Calculated properties

## LaNiCuGa (No. 160)
HSE03 results
elastic constant C13: 49.27 GPa
elastic constant C33: 106.3 GPa
elastic constant C44: 25.98 GPa
Poisson's ratio (Hill average): 0.321
longitudinal speed of sound in a polycrystal: 4.152 km/s
transverse speed of sound in a polycrystal: 2.130 km/s